Calculated properties

At the DFT-r2SCAN level, a largely disordered TlZr electrode on amorphous ZrO2 (remark: a learned potential made the glass; this method failed its lab check) shows an effective work function of 3.493 eV. At the DFT-r2SCAN level, the interface between Ni3Ge and GaAs(100) shows an interface energy of 1.11 J/m². At the r2SCAN+rVV10 level, Pbcn W2C(101) on P-6m2 MoP(10-11) shows a work of separation of 4.16 J/m², a shortest distance across of 2.18 Å and a contact potential of 0.12 eV. At the r2SCAN with HSE06 band edges level, Pt3Mo on amorphous HfO2 (remark: a learned potential made the glass; doubtful) shows a hole barrier of 3.152 eV. According to r2SCAN+rVV10 with HSE06 band edges, the ferroelectric orthorhombic HfO2(110)/orthorhombic ThS2(011) heterojunction has a valence offset (film less substrate) of -2.65 eV and a conduction offset (film less substrate) of 1.74 eV. At the r2SCAN+rVV10 level, rhombohedral BaNiF6(11-20) covered by tetragonal Nb3B2(100) (remark: this method failed a lab check: work of separation) shows a work of separation of 4.45 J/m². At the r2SCAN+rVV10 level, RuAl(110) bonded to Ta-ended Ta2N(10−11) (ε-Fe2N type) (remark: this method failed its lab check) shows a work of separation of 4.72 J/m², a work of adhesion (at most twice the metal's surface energy) of 4.72 J/m² and a contact angle of 42 degrees. According to r2SCAN+rVV10 with HSE06 band edges, Rh(111) bonded to PbO(001) (litharge type) has an electron barrier of 0.82 eV.